Calculated properties

With PET-MAD-S 1.6 (machine-learned potential), we obtain for Cu3NbS3Se (R3m) a lowest optical-branch frequency at the BZ center (negative for an imaginary mode) of 78.72 cm^-1, a lattice thermal conductivity (κxx + κyy + κzz)/3 at room temperature of 4.327 W/mK, a phonon thermal conductivity κph in the plane normal to c at room temperature of 3.926 W/mK, a phonon thermal conductivity along the c-axis at room temperature of 5.130 W/mK and an average lattice thermal conductivity of the isotopically pure crystal at room temperature of 4.360 W/mK. Calculations on Ga₆AlBi₇ (R3m) with PBEsol (remark: metallic, and in good metals electrons carry most of the heat; the lattice part leaves out scattering by electrons, so may be too high) yield a lowest optical-branch frequency at the BZ center (negative for an imaginary mode) of 17.60 cm^-1 and a phonon thermal conductivity along the c-axis at room temperature of 9.036 W/mK.